crystal & space group & case & method & result \\
\hline
rhombohedral Bi5Al3Br12 & #167 & - & r²SCAN+rVV10 & theoretical density 5.17 g/cm^3; energy relative to competing phases 14 meV atom⁻¹; cohesive energy of the solid 2.99 eV/atom \\
monoclinic Ta5W11 & #6 & - & r²SCAN+rVV10 & theoretical density 18.65 g/cm^3; energy relative to competing phases 25 meV atom⁻¹; cohesive energy of the solid 8.47 eV/atom; density of states at the Fermi energy 0.37 per eV per atom \\
tetragonal ScAl2Ge & #139 & - & r²SCAN & mean formation energy of a set of vacancies 1.60 eV \\
triclinic calcium pyrovanadate (Ca2V2O7) & #2 & (001) slab & the study of adsorption in HSE06 (starting from r²SCAN's structures) & HSE06 adsorption energy of OH 2.13 eV \\
rhombohedral CdGaAsS (11-20) surface & #160 & - & band alignment in G0W0 (on r²SCAN's bands) & IP (G0W0, most stable surface) 6.14 eV; G0W0 electron affinity 4.49 eV \\
tetragonal Sr2V5O9 (201) surface & #123 & - & r²SCAN & γ_surf 1.67 J m⁻² \\
orthorhombic Mn5Ge2Si & #63 & - & r²SCAN & formation energy per atom -0.25 eV/atom \\
Er2InSe & Cmcm & - & r²SCAN+rVV10 & theoretical density 8.90 g/cm^3; energy relative to competing phases -7 meV atom⁻¹; density of states at the Fermi energy 0.42 per eV per atom \\
rhombohedral indium gallium zinc oxide (ZnInGaO4) & #160 & - & HSE & V/N 11.7 Å³/atom \\
trigonal Sc2CF2 & #164 & - & HSE & calculated band-gap energy 1.85 eV \\
Gd3Al & Pm-3m & - & r²SCAN & net spin moment 5.80 Bohr magnetons per atom \\
TaReC & P4/nmm & (110) surface & r²SCAN & γ_surf 2.28 J m⁻² \\